Simulation summary

Calculations on Bi₂OS₂ (Ibam, no. 72) with DFT-r2SCAN yield an a of 6.871 Å, a b-axis lattice constant of 11.29 Å, a unit cell dimension c of 5.733 Å, a ρ of 7.438 g/cm3, a nearest-neighbor distance averaged over all atoms of 2.459 Å and a d_min(Bi–first shell) of 2.343 Å.
With mBEEF, we obtain for barium niobium oxide (Ba₂Nb₂O₇) (C2/m, no. 12) (-1.5% axial strain in the [010] direction) an E_strained − E_unstrained of 0.430 meV per atom and a uniaxial normal stress (compression negative) of -0.360 GPa.
With MN12-SX, we obtain for Hf₂TiAl intermetallic (Fm3̄m, no. 225) a calculated VBM–CBM gap of 0.00 eV.
With DFT-PBEsol, we obtain for cesium magnesium beryllium bromide (CsMgBeBr₅) (P1, no. 1) (in the unit cell of CsMgBeCl₅) (remark: without LO-TO splitting) a maximum zone-center phonon frequency (no LO-TO splitting) of 557 cm⁻¹.